Computed values

B3LYP predicts that ordered Ge0.5Si0.5O2 [F-43m] (pressurized to 5 GPa) has a calculated band gap of 6.62 eV.

r2SCAN predicts that B2 NiZn has a density of states within about 0.2 eV of the Fermi level of 0.540 states/eV per atom and a mean Fermi velocity of 5.220 10⁵ m/s.

r2SCAN gives PdNiSi [F-43m] a density of states within about 0.2 eV of the Fermi level of 0.538 states/eV per atom and a mean Fermi velocity of 7.478 10⁵ m/s.

vdW-DF-cx gives TaMoN2 [P-6m2] a density of states within about 0.2 eV of the Fermi level of 0.452 states/eV per atom and a mean Fermi velocity of 4.807 10⁵ m/s.

PBE+D3(BJ) predicts that Nb2Mo2SSe7 [P3m1] has a volume of 20.1 Å³/atom.

PBEsol gives VMoN2 [P3m1] a density of states within about 0.2 eV of the Fermi level of 0.407 states/eV per atom.

PBEsol gives RuMnO4 [Pmmm] (biaxial ε_∥ = -1%, (001) plane) a volume of 9.6 Å³/atom.

PBEsol gives Na2La2Ti3O10 [I4/mmm] a calculated band gap of 2.10 eV. Experiment gives it a band gap of 3.5 eV (powder).

PET-MAD-S 1.6 (machine-learned potential) predicts that Mg4HfN4 [P-43m] (remark: without LO-TO splitting) has a highest zone-center phonon frequency of 672 cm-1.

PBE gives Fe6ZnSi [P2/m] (uniaxially strained by -1.6% along [100]) a longest distance from Zn to its first shell of neighbours of 3.018 Å and a mean transverse strain of 0.316 %.

r2SCAN gives Ga7Te10 [R32] (at 8 GPa) a mean electron effective mass of 0.31 m_e.

PET-OMat-S (machine-learned potential) gives Co2Ni3Si10 [I4/mmm] (biaxial ε_∥ = -1.5%, (001) plane) a volume of 12.9 Å³/atom.